tetragonal CdSiN2 (I-42d, tetragonal)
functional: r2SCAN meta-GGA
Cd 4d PDOS per atom integrated over occupied states: 10
occupied Cd 4d band centre relative to the VBM: -7.39 eV
Si 3p PDOS per atom integrated over occupied states: 1.2
occupied Si 3p band centre relative to the VBM: -4.76 eV
N 2p PDOS per atom integrated over occupied states: 4.6
occupied N 2p band centre relative to the VBM: -2.89 eV

Ca6PN2Br3 (C2/m)
functional: r2SCAN meta-GGA
P 3p PDOS per atom integrated over occupied states: 5.0
occupied P 3p band centre relative to the VBM: -0.55 eV
N 2p PDOS per atom integrated over occupied states: 4.9
occupied N 2p band centre relative to the VBM: -0.67 eV
Br 4p PDOS per atom integrated over occupied states: 5.7
occupied Br 4p band centre relative to the VBM: -4.12 eV